DFT results

Formula & Space group & Functional & Remark & ΔE_f [eV/atom] \\
\hline
Mg4S2SeTe & P3m1 & PBEsol & - & -1.2 \\
Pd2InP & Pmn21 & MS2 & doubtful: it includes the strain energy of another functional's geometry & -0.4 \\